* oxidation of the In–P bond in the InP cluster model In(OH)2(H2O)-PH2 by H2O2 in aqueous solution, explicit solvation by 6 extra waters, 1 molar etchant, oxidation in more than one elementary step: PBE0-D3(BJ)/SMD//B3LYP-D4 (remark: this method missed its lab check; the change with temperature is unreliable; the metal has fewer neighbors than in many solids, so may react far more easily than its film; the metal may hold too few waters; ωB97M-V's barriers on metals are below measured ones) log10 of the Eyring rate constant per bond (s⁻¹) at 80 °C and 1 M etchant -3.5